First-principles data

compound & case & method & transition-state interatomic distance of the N–Si bond made in the reaction [angstrom] & transition-state interatomic distance of the H–C bond made in the reaction [angstrom] & TS bond length of the N–H bond that is cleaved [angstrom] & lower bound on the size of the imaginary frequency along the reaction coordinate at the TS [1/cm] \\
\hline
4H-polytype SiC, (0001) surface with bilayer steps, remaining dangling bonds terminated by H & reaction NH3(g) → NH2* + H* (dissociative adsorption; NH2 goes to the Si atom and H to the C atom) at an atom of a step's edge and a top atom bonded to it (bare C and bare Si), 2.62 nm² surface cell & r²SCAN+rVV10 & 1.84 & 1.59 & 1.28 & 1454 \\